NaEuAlNbO6 (space group Cm), U: 5, valence: 3
functional: r²SCAN+U, with Eu³⁺ and U = 5 eV
position of the highest filled 4f level by r2SCAN+U: -4.5 eV
position of the lowest empty 4f level by r2SCAN+U: 1.2 eV